formula; symmetry; method; electron effective mass in the ab plane [m0]; electron effective mass along the c axis [m0]
YIrH6; R-3m; r2SCAN; 0.64; 0.92